compound  symmetry  case  method  remark  result
amorphous InGaZnO4 (cooled at 3 K/ps)  -  In atom (neighbours O at 2.09, 2.20, 2.25, 2.28 and 2.28 Å; nearest metal Ga at 3.07 Å; 2.06 Å from the defect) with the most spin in its sphere at an O vacancy (charge +1; the missing O was bonded to 3 In and 1 Zn; nearest metals In at 2.1 Å, Zn at 2.2 Å, In at 2.6 Å, In at 3.1 Å and In at 3.3 Å)  HSE06 on r2SCAN geometries  a learned potential made the glass; it may ionize in a larger cell; this form is never the stable one in HSE06  local s spin magnetization inside the PAW sphere 0.104 electrons; p-projected spin density integrated over the atomic PAW sphere 0.036 electrons; d-projected spin population within the atomic PAW sphere 0.004 electrons
alpha-quartz SiO2  P3221  H_i–Mg_Si complex, net spin 1 μB at charge 0 and 0 μB at charge -1  HISS  such values missed their lab check  Eem^vert (e⁻ capture, initial q = 0) 4.57 eV; vertical excitation energy from the defect level to the CBM, initial charge state -1 7.85 eV; vertical luminescence energy for valence-band hole capture, initial defect charge -1 1.13 eV; vertical valence-band-to-defect transition energy, initial charge 0 4.40 eV